{"compound": "fourth transition state in the aqueous cleavage of the Si-Ge bond of SiH3-GeH3 (a cluster model of SiGe) by F⁻ with NH4⁺", "system": "3 further explicit waters, etchant at 1 mol/L, its parts already together, associative path; at this point: H transfer", "method": "B3LYP-D4/C-PCM", "internuclear distance of the scissile Si–Ge bond to the leaving group [Å]": 4.321, "imaginary frequency magnitude [1/cm]": 1102}
{"compound": "second transition state in the aqueous oxidation of the Si-Ge bond of SiH(GeH3)2-GeH3 (a cluster model of SiGe) by H2O2 with HF", "system": "3 further explicit waters, etchant at 1 mol/L, its parts already together, multistep oxidation; at this point: Ge-O forms, Si-Ge breaks, O-O breaks and 2 H transfers", "method": "B3LYP-D4/C-PCM", "internuclear distance of the scissile Si–Ge bond to the leaving group [Å]": 2.526, "imaginary frequency magnitude [1/cm]": 501}
{"compound": "fourth transition state in the aqueous cleavage of the Si-Ge bond of SiH₂(GeH₃)-GeH₃ (a cluster model of SiGe) by F⁻", "system": "4 further explicit waters, etchant at 1 mol/L, associative path; at this point: H transfer", "method": "B3LYP-D4/C-PCM", "internuclear distance of the scissile Si–Ge bond to the leaving group [Å]": 4.293, "imaginary frequency magnitude [1/cm]": 1296}